Calculated properties

* Ga2BN2P (Imm2), -1% uniaxial strain along [001]: N12 volume 11.3 Å^3/atom
* Ge2C (Imm2): PET-OMAD-S (machine-learned potential) volume 14.8 Å^3/atom
* tetragonal Ni8PdPt (P4/m, tetragonal): EAM (force field) volume 11.5 Å^3/atom
* cubic CdInLaY (F-43m, cubic): SCAN+rVV10 volume 28.0 Å^3/atom
* monoclinic La2PdSi3 (C2, monoclinic): r2SCAN volume 21.9 Å^3/atom
* cubic AgLaSnSr (F-43m, cubic): WC volume 29.0 Å^3/atom
* BaPdAlSi2 (I4mm): r2SCAN volume 20.8 Å^3/atom
* cubic AuClNa2 (Fm-3m, cubic): LDA volume 20.6 Å^3/atom